[the study of a molecule's splitting in DFT (r2SCAN, on a path from the gas that only a learned potential relaxed)] YAP (YAlO3), (010) surface plane (remark: on (010)): DFT-r2SCAN reaction barrier for H2 dissociation starting from the free molecule and clean surface = 0 eV
[r2SCAN meta-GGA] silver tin arsenide (AgSn2As3) (#9), (010) surface plane (remark: on (010), next to As and Sn): DFT-r2SCAN reaction barrier for H2 dissociation starting from the free molecule and clean surface = 0.79 eV, energy of the H2 dissociation transition state with the r2SCAN functional = 0.79 eV, dissociative chemisorption energy of H2 with fragments on neighbouring sites at the r²SCAN level = -0.54 eV
[r2SCAN meta-GGA] Mn5Si3-type Zr5Si3 (#193), (0001) surface plane (remark: on the ZrSi side of (0001), with the saddle 0.25 eV below the gas): DFT-r2SCAN reaction barrier for H2 dissociation starting from the free molecule and clean surface = 0 eV
[r2SCAN meta-GGA] zirconium telluride (ZrTe2) (#227), (100) surface plane (remark: on (100), nearest to Te): DFT-r2SCAN reaction barrier for H2 dissociation starting from the free molecule and clean surface = 1.144 eV
[r2SCAN meta-GGA] gallium titanium nitride (GaTi4N3) (#194), (10-10) surface plane (remark: on (10−10), with the saddle 0.05 eV below the gas): DFT-r2SCAN reaction barrier for H2 dissociation starting from the free molecule and clean surface = 0 eV
[r2SCAN meta-GGA] copper germanide (Cu3Ge) (#194), (10-10) surface plane (remark: on (10−10), next to Cu): DFT-r2SCAN reaction barrier for H2 dissociation starting from the free molecule and clean surface = 0.607 eV, dissociative chemisorption energy of H2 with fragments on neighbouring sites at the r²SCAN level = 0.13 eV, energy of the H2 dissociation transition state with the r2SCAN functional = 0.61 eV
[r2SCAN meta-GGA] Y4AsSe3 (I4/mmm), (001) surface (remark: on the YSe side of (001), next to Y): DFT-r2SCAN reaction barrier for H2 dissociation starting from the free molecule and clean surface = 0.75 eV, r²SCAN barrier height ΔE‡ for dissociating adsorbed H2 = 0.89 eV, energy of the H2 dissociation transition state with the r2SCAN functional = 0.75 eV, dissociative chemisorption energy of H2 with fragments on neighbouring sites at the r²SCAN level = 0.00 eV
[r2SCAN meta-GGA] zinc beryllium sulfide (Zn4BeS5) (#82), (210) surface plane (remark: on (210), next to S and Zn): DFT-r2SCAN reaction barrier for H2 dissociation starting from the free molecule and clean surface = 1.082 eV, r²SCAN barrier height ΔE‡ for dissociating adsorbed H2 = 1.16 eV, energy of the H2 dissociation transition state with the r2SCAN functional = 1.08 eV, dissociative chemisorption energy of H2 with fragments on neighbouring sites at the r²SCAN level = 0.84 eV
[r2SCAN meta-GGA] silver mercury gallium telluride (AgHg2GaTe4) (#121), (001) surface plane (remark: on (001), next to Hg and Te): DFT-r2SCAN reaction barrier for H2 dissociation starting from the free molecule and clean surface = 1.54 eV, dissociative chemisorption energy of H2 with fragments on neighbouring sites at the r²SCAN level = 0.91 eV, energy of the H2 dissociation transition state with the r2SCAN functional = 1.54 eV
[r2SCAN meta-GGA] Mg2SbN (#194), (0001) surface plane (remark: on the Mg side of (0001), nearest to Mg): DFT-r2SCAN reaction barrier for H2 dissociation starting from the free molecule and clean surface = 1.137 eV, dissociative chemisorption energy of H2 with fragments on neighbouring sites at the r²SCAN level = -0.19 eV, energy of the H2 dissociation transition state with the r2SCAN functional = 1.14 eV
[r2SCAN meta-GGA] scandium tantalum nitride (Sc4TaN5) (#12), (31-2) surface plane (remark: on (31−2), next to N and Sc): DFT-r2SCAN reaction barrier for H2 dissociation starting from the free molecule and clean surface = 0.49 eV, r²SCAN barrier height ΔE‡ for dissociating adsorbed H2 = 0.59 eV, energy of the H2 dissociation transition state with the r2SCAN functional = 0.49 eV, dissociative chemisorption energy of H2 with fragments on neighbouring sites at the r²SCAN level = 0.35 eV
[r2SCAN meta-GGA] copper silicide (Cu3Si) (#194), (0001) surface plane (remark: on (0001), next to Cu): DFT-r2SCAN reaction barrier for H2 dissociation starting from the free molecule and clean surface = 0.765 eV, dissociative chemisorption energy of H2 with fragments on neighbouring sites at the r²SCAN level = -0.36 eV, energy of the H2 dissociation transition state with the r2SCAN functional = 0.77 eV
[r2SCAN meta-GGA] Ca3Ag3In8 (Immm), (100) surface (remark: on (100), nearest to Ca): DFT-r2SCAN reaction barrier for H2 dissociation starting from the free molecule and clean surface = 0.25 eV, r²SCAN barrier height ΔE‡ for dissociating adsorbed H2 = 0.36 eV, energy of the H2 dissociation transition state with the r2SCAN functional = 0.25 eV
[r2SCAN meta-GGA] Sc4SnN3 (P63/mmc), (0001) surface (remark: on the Sc side of (0001), nearest to Sc): DFT-r2SCAN reaction barrier for H2 dissociation starting from the free molecule and clean surface = 0.15 eV, energy of the H2 dissociation transition state with the r2SCAN functional = 0.15 eV
[r2SCAN meta-GGA] DyCu2Ge2 (I4/mmm), (001) surface (remark: on (001), next to Dy and Ge): DFT-r2SCAN reaction barrier for H2 dissociation starting from the free molecule and clean surface = 0.09 eV, r²SCAN barrier height ΔE‡ for dissociating adsorbed H2 = 0.33 eV, energy of the H2 dissociation transition state with the r2SCAN functional = 0.09 eV, dissociative chemisorption energy of H2 with fragments on neighbouring sites at the r²SCAN level = -0.19 eV
[r2SCAN meta-GGA] chalcopyrite ZnSnAs2 (I-42d), (110) surface (remark: on (110), next to As and Sn): DFT-r2SCAN reaction barrier for H2 dissociation starting from the free molecule and clean surface = 0.733 eV, dissociative chemisorption energy of H2 with fragments on neighbouring sites at the r²SCAN level = -0.60 eV, energy of the H2 dissociation transition state with the r2SCAN functional = 0.73 eV
[r2SCAN meta-GGA] Ag2HgGeTe2Se2 (#5), (001) surface plane (remark: on (001), next to Hg and Te): DFT-r2SCAN reaction barrier for H2 dissociation starting from the free molecule and clean surface = 0.534 eV, energy of the H2 dissociation transition state with the r2SCAN functional = 0.53 eV
[r2SCAN meta-GGA] barium gallium aluminum telluride (BaGaAlTe4) (#125), (111) surface plane (remark: on (111), next to Al and Te): DFT-r2SCAN reaction barrier for H2 dissociation starting from the free molecule and clean surface = 0.91 eV, r²SCAN barrier height ΔE‡ for dissociating adsorbed H2 = 0.99 eV, energy of the H2 dissociation transition state with the r2SCAN functional = 0.91 eV, dissociative chemisorption energy of H2 with fragments on neighbouring sites at the r²SCAN level = 0.40 eV
[r2SCAN meta-GGA] zinc indium tin antimonide (ZnIn2SnSb4) (#121), (102) surface plane (remark: on (102), next to Sb and Sn): DFT-r2SCAN reaction barrier for H2 dissociation starting from the free molecule and clean surface = 0.814 eV, dissociative chemisorption energy of H2 with fragments on neighbouring sites at the r²SCAN level = -0.22 eV, energy of the H2 dissociation transition state with the r2SCAN functional = 0.81 eV
[r2SCAN meta-GGA] erbium bismuth oxide (ErBiO3) (#161), (11-20) surface plane (remark: on (11−20), with the saddle 0.04 eV below the gas): DFT-r2SCAN reaction barrier for H2 dissociation starting from the free molecule and clean surface = 0 eV
[r2SCAN meta-GGA] Li3Ga2 intermetallic (#166), (11-20) surface plane (remark: on (11−20), next to Ga and Li): DFT-r2SCAN reaction barrier for H2 dissociation starting from the free molecule and clean surface = 0.529 eV, energy of the H2 dissociation transition state with the r2SCAN functional = 0.53 eV, dissociative chemisorption energy of H2 with fragments on neighbouring sites at the r²SCAN level = -0.75 eV
[r2SCAN meta-GGA] Mg2ZrSn (P4/mmm), (111) surface (remark: on (111), with the saddle 0.51 eV below the gas): DFT-r2SCAN reaction barrier for H2 dissociation starting from the free molecule and clean surface = 0 eV
[r2SCAN meta-GGA] Li8Pb3 intermetallic (#166), (11-20) surface plane (remark: on (11−20), next to Li and Pb): DFT-r2SCAN reaction barrier for H2 dissociation starting from the free molecule and clean surface = 0.57 eV, energy of the H2 dissociation transition state with the r2SCAN functional = 0.57 eV, dissociative chemisorption energy of H2 with fragments on neighbouring sites at the r²SCAN level = -0.13 eV
[r2SCAN meta-GGA] Mn5Sn3 intermetallic (#193), (10-10) surface plane (remark: on the second side of (10−10), next to Mn): DFT-r2SCAN reaction barrier for H2 dissociation starting from the free molecule and clean surface = 0.207 eV, dissociative chemisorption energy of H2 with fragments on neighbouring sites at the r²SCAN level = -0.01 eV, energy of the H2 dissociation transition state with the r2SCAN functional = 0.21 eV